Simulation summary

Crystal, Symmetry, System, Functional, Remark, Isotropic ⁶⁹Ga hyperfine coupling a [MHz], Axial ⁶⁹Ga hyperfine coupling b (A∥ = a + 2b) [MHz]
wurtzite gallium nitride, P6_3mc, "Sc-F pair (Sc_{Ga}–F_{i}), charge 0, spin 1/2, about Cs symmetry, nucleus: Ga with 4 N at 1.89 to 1.96 Å, 1.89 Å from the atom with the most spin", r2SCAN on HSE06 geometries, this charge is never the stable one; the isotropic part lacks core polarization; in a test radical the isotropic part was over 25% off the all-electron value, -105, 2.30
monoclinic gallium oxide, -, "Al-Ti pair (Al_{Ga}–Ti_{Ga}), charge 0, spin 1/2, on the Ga site with 6 O at a mean 2.00 Å and the Ga site with 6 O at a mean 2.00 Å, about C1 symmetry, nucleus: Ga with 4 O at 1.83 to 1.86 Å, 3.46 Å from the atom with the most spin", HSE06 hybrid DFT, "rough, as it's sensitive to the k-mesh; the isotropic part lacks core polarization", 7.76, 0.57